DFT results

Au$_3$SnP$_7$ (P2$_1$/m); r²SCAN with spin–orbit coupling (remark: The undoped crystal's own electrons and holes change the coefficient by 10 μV/K or more up to 10¹⁹ per cm³ at 300 K, up to 10²⁰ at 600 K and up to 10²⁰ at 900 K, and the second set's often at heavier doping and lower temperature too. Those values, of which some even have their sign reversed, hang on the gap, and on giving electrons and holes the same relaxation time. r2SCAN usually makes a gap too narrow. HSE06 gives these bands a gap of 0.47 eV); undoped thermopower at 300 K with ∇T along the direction of best electrical conduction 130 μV/K; undoped thermopower at 600 K with ∇T along the direction of best electrical conduction 124 μV/K; undoped thermopower at 900 K with ∇T along the direction of best electrical conduction 113 μV/K; intrinsic thermopower along the second most conductive direction at 300 K -320 μV/K; intrinsic thermopower along the second most conductive direction at 600 K -245 μV/K; intrinsic thermopower along the second most conductive direction at 900 K -213 μV/K
4H-niobium diselenide (P$\bar{6}$m2); r²SCAN+rVV10; root mean square atomic displacement (Nb, ∥ c, 298 K) 0.088 Å; r.m.s. amplitude of thermal vibration of Nb transverse to the c-axis at T = 298 K 0.071 Å; root mean square atomic displacement (Se, ∥ c, 298 K) 0.083 Å; r.m.s. amplitude of thermal vibration of Se transverse to the c-axis at T = 298 K 0.084 Å